When CuInSnS4 (space group Imma) is calculated with r²SCAN, the lattice constant a is 7.426 Å, the b is 7.462 Å, the lattice parameter c is 10.51 Å, the ρ is 4.850 g cm⁻³ and the nearest-neighbor distance averaged over all atoms is 2.397 Å. As measured, CuInSnS4 (cubic, Fd-3m) has a density of 4.86 g/cm³ (direct density measurement).